PBEsol ΔSCF on r2SCAN+rVV10 geometries gives an N atom (in C6H18N3Sn; bonded to 2 C and Sn; accepting an H bond from O; one of 2 alike) of the adsorbed product of the step O-H* + Sn(NMe2)4 → O-Sn(NMe2)3* + HNMe2 on (101) face of alpha-cristobalite SiO₂ carrying 4.9 hydroxyls per square nanometre as single silanols (adsorption density 0.61 nm⁻²) (remark: not checked against measurements; the product may have lower forms) a N 1s CLS w.r.t. N coordinated to 2 C and 1 Sn in a free Sn(NMe2)4 molecule of 1.31 eV.